{"compound": "Ta₆RhPt₅ intermetallic", "space_group": "Immm", "system": "(001)-oriented surface, 11.8 Å slab", "method": "r²SCAN+SOC", "electron work function [eV]": 4.52}
{"compound": "Ta₂AlC MAX phase(10-10) slab", "space_group": "P6₃/mmc", "system": "13.3 Å slab", "method": "PBEsol", "electron work function [eV]": 4.23}
{"compound": "niobium molybdenum nitride (NbMoN)", "space_group": "P4/nmm", "system": "(100)-oriented surface, 10.8 Å slab", "method": "LDA", "electron work function [eV]": 4.07}
{"compound": "Sn₃AsTe₂(110) slab", "space_group": "I4/mmm", "system": "12.1 Å slab", "method": "r2SCAN", "electron work function [eV]": 4.44}
{"compound": "Ti₃FeIr₂ intermetallic", "space_group": "P4/mmm", "system": "(110)-oriented surface, 4.1 Å slab", "method": "HSE06", "electron work function [eV]": 4.25}
{"compound": "Co₂Pt intermetallic", "system": "(110) film, film thickness ~7 Å, {100}-oriented with respect to the parent cubic axes", "method": "PBEsol+SOC", "electron work function [eV]": 5.15}
{"compound": "molybdenum rhodium phosphide (MoRhP)", "space_group": "Pnma", "system": "(010)-oriented surface, 5.8 Å slab", "method": "r²SCAN+rVV10", "electron work function [eV]": 4.84}
{"compound": "Co₈Cu intermetallic", "space_group": "I4/mmm", "system": "(001)-oriented surface, 5.2 Å slab", "method": "PBEsol", "electron work function [eV]": 4.86}
{"compound": "Y₂CrMoCSi₂(010) slab", "space_group": "Cm", "system": "9.3 Å slab", "method": "optPBE-vdW", "electron work function [eV]": 4.01}
{"compound": "Mg₂YPd₄Al intermetallic", "space_group": "R-3m", "system": "(10-10)-oriented surface, 5.2 Å slab", "method": "HSE06", "electron work function [eV]": 3.64}
{"compound": "calcium niobium bismuth oxide (CaNbBi₂O₈)", "space_group": "Cmmm", "system": "(100)-oriented surface, 10.4 Å slab", "method": "MVS", "electron work function [eV]": 6.73}
{"compound": "Ir₄Zn₅ intermetallic", "system": "(110) film, film thickness ~11 Å, {100}-oriented with respect to the parent cubic axes", "method": "HSE06", "electron work function [eV]": 5.03}
{"compound": "RhCuSe4", "space_group": "P2/m", "system": "(100) surface, 19.2 Å film", "method": "LDA", "electron work function [eV]": 5.92}
{"compound": "hafnium oxide (Hf₄O)", "system": "(010) film, roughly 14 Å in thickness, outermost Hf sites occupied by Ti", "method": "r2SCAN", "remark": "doubtful", "electron work function [eV]": 3.27}
{"compound": "LaNb₂Al₄ intermetallic", "space_group": "I4/mmm", "system": "(100)-oriented surface, 14.0 Å slab", "method": "PBEsol", "electron work function [eV]": 4.22}
{"compound": "palladium indium arsenide (Pd₃In₂As)", "space_group": "Cmc2₁", "system": "(100)-oriented surface, 11.6 Å slab", "method": "BEEF-vdW", "remark": "doubtful: the cells may differ in a second way, such as a distortion that only some of them made, so their differences needn't come from the stated change", "electron work function [eV]": 4.44}
{"compound": "Mg₃Ga₂Al intermetallic", "system": "(010) film, thickness ≈ 7 Å, indexed as {001} in the underlying tetragonal cell", "method": "HSE06", "electron work function [eV]": 3.56}
{"compound": "Ni3AuSb8", "space_group": "R-3", "system": "(0001) surface, 3.6 Å film", "method": "HSE06", "electron work function [eV]": 4.28}
{"compound": "Ag₂Cu₂In intermetallic", "space_group": "R-3m", "system": "(10-11)-oriented surface, 10.0 Å slab", "method": "r2SCAN", "electron work function [eV]": 4.01}
{"compound": "CoCu₂Al₄ intermetallic", "space_group": "R-3m", "system": "(11-20)-oriented surface, 6.9 Å slab", "method": "r2SCAN", "electron work function [eV]": 4.39}
{"compound": "vanadium manganese telluride (VMn₃Te₈)", "system": "Ga_{Mn} in a sheet, substituted fraction x = 1/9", "method": "optB88-vdW", "electron work function [eV]": 5.05}
{"compound": "barium manganese iron phosphide (BaMnFeP₂)", "space_group": "I-4m2", "system": "(100)-oriented surface, 7.6 Å slab", "method": "r²SCAN+rVV10", "electron work function [eV]": 3.29}
{"compound": "TaSi₂C₃(110) slab", "space_group": "Cmc2₁", "system": "4.9 Å slab", "method": "r2SCAN", "electron work function [eV]": 3.39}
{"compound": "BaYIn₂ intermetallic", "space_group": "P4/mmm", "system": "(110)-oriented surface, 8.3 Å slab", "method": "r2SCAN", "electron work function [eV]": 3.06}